With PBEsol, we obtain for the PtPd5(100) surface [C2/m] (4.5 Å slab) a surface energy per unit area of 1.7 J m⁻².
With r²SCAN, we obtain for the half-Heusler MgCuSb(110) surface (4.4 Å slab) a surface energy per unit area of 0.8 J m⁻².
With PBEsol, we obtain for the Y2PtGa2(010) surface [C2/m] (4.3 Å slab) a surface energy per unit area of 1.5 J m⁻².
Calculations on the (001) surface of Sb2O3 [Pccn] (8.1 Å film) with PBEsol yield a surface energy per unit area of 0.8 J m⁻².
With BEEF-vdW, we obtain for the AcOH(10-10) surface [R-3m] (7.2 Å slab) (remark: doubtful: it includes the strain energy of another functional's geometry) a surface energy per unit area of 1.0 J m⁻².
Calculations on the LaVO4(001) surface [I41/a] (5.9 Å slab) with WC (remark: doubtful: it includes the strain energy of another functional's geometry) yield a surface energy per unit area of 0.7 J m⁻².
Calculations on the CaYSeS(11-20) surface [R3m] (9.9 Å slab) with MACE-MPA-0 (machine-learned potential) yield a surface energy per unit area of 0.8 J m⁻².
Calculations on the (100) surface of BaPd2Sn2 [P4/nmm] (9.5 Å film) with PET-MAD-S 1.6 (machine-learned potential) yield a surface energy per unit area of 0.8 J m⁻².
Calculations on the InGaTe3(010) surface [Cc] (12.8 Å slab) with SCAN+rVV10 (remark: doubtful: it includes the strain energy of another functional's geometry) yield a surface energy per unit area of 0.4 J m⁻².
Calculations on the (10-10) surface of Pd6Ge2Sb [P-62m] (12.3 Å film) with optB88-vdW (remark: doubtful: it includes the strain energy of another functional's geometry) yield a surface energy per unit area of 1.4 J m⁻².
With HSE12s, we obtain for the (110) surface of TaMoN [P4/nmm] (10.8 Å film) (remark: doubtful: it includes the strain energy of another functional's geometry) a surface energy per unit area of 2.7 J m⁻².
Calculations on the YAgOSe(11-20) surface [R-3m] (5.9 Å slab) with HISS (remark: doubtful: it includes the strain energy of another functional's geometry) yield a surface energy per unit area of 0.7 J m⁻².
With r2SCAN+rVV10, we obtain for the (001) surface of monoclinic LaTaO4 [P21/c] (11.5 Å film) (remark: doubtful: it includes the strain energy of another functional's geometry) a surface energy per unit area of 1.2 J m⁻².
With HSE06, we obtain for the ScZr8(001) surface [I4/mmm] (6.6 Å slab) (remark: doubtful: it includes the strain energy of another functional's geometry) a surface energy per unit area of 1.5 J m⁻².
With PBEsol, we obtain for the Rh3In(100) surface [Pmmn] (9.0 Å slab) a surface energy per unit area of 1.7 J m⁻².
With r2SCAN+SOC, we obtain for the TaTi4C5(001) surface [I4/m] (6.5 Å slab) (remark: doubtful: it includes the strain energy of another functional's geometry) a surface energy per unit area of 1.8 J m⁻².
Calculations on the CaNiRuGe2(100) surface [I-4m2] (4.0 Å slab) with PBEsol yield a surface energy per unit area of 1.5 J m⁻².
With PBEsol, we obtain for the (10-11) surface of MgCu2Se2 [R-3m] (10.0 Å film) a surface energy per unit area of 0.5 J m⁻².
With SevenNet-0 (machine-learned potential), we obtain for the L12 CrPt3(111) surface (4.5 Å slab) a surface energy per unit area of 1.3 J m⁻².
Calculations on the (100) surface of MgHgTe2 [Pmn21] (11.5 Å film) with SCAN+rVV10 (remark: doubtful: it includes the strain energy of another functional's geometry) yield a surface energy per unit area of 0.3 J m⁻².
With LDA, we obtain for the (11-20) surface of SrGa2Si2 [P-3m1] (8.4 Å film) (remark: doubtful: it includes the strain energy of another functional's geometry) a surface energy per unit area of 0.9 J m⁻².
With r²SCAN, we obtain for the CuAsTe3(110) surface [Cmc21] (12.4 Å slab) a surface energy per unit area of 0.2 J m⁻².
With PBEsol+D3(BJ), we obtain for the RbHS(010) surface [P21/m] (5.0 Å slab) (remark: doubtful: it includes the strain energy of another functional's geometry) a surface energy per unit area of 0.3 J m⁻².
With HISS, we obtain for the Ti2GaN(11-20) surface [R3m] (4.4 Å slab) (remark: doubtful: it includes the strain energy of another functional's geometry) a surface energy per unit area of 2.2 J m⁻².